Simulation summary

## Ti5Nb4Ir in P4/mmm, on the lattice of Ti5Mo4Ir
PBEsol results
density of states within about 0.2 eV of the Fermi energy: 1.322 states/eV per atom

## Fe₄CoGa₅ in P4/mmm
PBEsol+DMFT results
maximum dynamically screened moment of a d shell in the paramagnetic state: 0.729 Bohr magnetons
highest instantaneous on-site magnetic moment of the d electrons: 1.819 Bohr magnetons
mass enhancement m*/m: 1.821

## Co₂Pd₃Ni₃ in Pm
HSE06 results
V/N: 13.4 A^3/atom

## Pb₃CdSe₄ in I4/mmm, I4/mmm-ordered
r2SCAN results
V/N: 27.9 A^3/atom

## Na₂FeBr₄ in Cmmm, uud state
LDA results
maximum spin magnetic moment on a single atom: 3.478 Bohr magnetons

## AgAlGeS4 in C2
PET-MAD-S 1.6 (machine-learned potential) results
enthalpy of formation: -0.67 eV atom⁻¹

## CsPbH in P2₁/m
HSE06 results
calculated E_g (direct): 0.766 eV

## K2GeI6 in I4/m
r2SCAN results
V/N: 39.7 A^3/atom

## C5H5I3Zr in P21/m, at 1.5 GPa
M06-2X results
calculated E_g (direct): 5.804 eV

## MnFeGe in Pmmn, at 2 GPa
PBEsol results
net magnetization: 1.57 μB/atom

## SrCa₃Zr₂S₄Te₄ in Amm2
SevenNet-l3i5 (machine-learned potential) results
enthalpy of formation: -1.53 eV atom⁻¹

## Nb2O5 in Pmma, -1% biaxial strain in the (001) plane
r2SCAN results
hole effective mass m_h* harmonically averaged over directions: 1.715 m0
strain energy per atom: 3.832 meV per atom
mean in-plane stress σ_∥ (positive = tensile): -4.647 GPa

## NiCo2Cu2Al in Imm2
HSE06 results
remark: doubtful: it includes the strain energy of another functional's geometry
enthalpy of formation: -0.06 eV atom⁻¹

## Rb2VSeCl5 in I4mm
PBEsol results
onset energy of strong light absorption (abs. coeff. 10/μm): 1.441 eV
reflectivity at 589 nm: 33.97 %
n(589 nm): 2.195
extinction coefficient at 589 nm: 1.757
n(193 nm): 1.592
extinction coefficient at 193 nm: 0.364

## Ba₃SrO₄ in Cmmm
HSE06 results
calculated E_g (direct): 3.388 eV
hole effective mass m_h* harmonically averaged over directions: 0.919 m0

## SiC₂N₄ in Pn3̄m
GW (G₀W₀@HSE06) results
onset energy of strong light absorption (abs. coeff. 10/μm): 7.740 eV
reflectivity at 589 nm: 4.222 %
n(589 nm): 1.517
extinction coefficient at 589 nm: 0.000
n(193 nm): 1.786
extinction coefficient at 193 nm: 0.000